Calculated properties

Crystal & System & Functional & Remark & Isotropic part of the 73Ge hyperfine tensor at the atom with the largest spin, charge state -1 [MHz] \\
\hline
regular Ge-Ge bond near the nitrogen-incorporated GeO$_{2}$/Ge(001) interface & 0.1 Å from interface 2 in a-GeO$_{2}$, coordinated by 3 Ge and 1 O & HSE06 & one site in one model; this method missed its lab check & -161.1 \\
Si vacancy near the relaxed Si$_{0.75}$Ge$_{0.25}$(001)/SiO$_{2}$ interface & z = 7.9 Å into Si$_{0.75}$Ge$_{0.25}$, with z = 0 at interface 1, site surrounded by 1 Ge and 3 Si nearest neighbours & HSE06 & one site in one model; the defect moves or rebonds away from this site; this method missed its lab check & -130.8 \\